Within r2SCAN meta-GGA, a freestanding 0.82 nm thick membrane with (11-20) surface orientation, made of Al3 Cu2 [P-3m1] (4-layer slab at 300 K, current in the [0001] direction, from site projections within atomic spheres) is found to have a fraction of the ballistic conductance carried by layer 1 from the top (Al/Cu) of 25.7 % and a fraction of the ballistic conductance carried by layer 2 from the top (Al/Cu) of 24.3 %.